Calculated properties

(0 1 1)-oriented YTcB$_2$ surface (space group Pnma)
functional: r2SCAN meta-GGA
work function φ: 2.3 eV

In$_4$AlN$_5$ (space group Cmc2$_1$)
functional: r2SCAN+rVV10
total magnetic moment per atom: 0.0 μB/atom

ZnGeSe3 (space group C2221)
functional: HSE06 hybrid DFT
calculated energy gap: 2.4 eV

TlSbAsO$_6$ (space group P312)
functional: r2SCAN+rVV10
bulk modulus: 115 GPa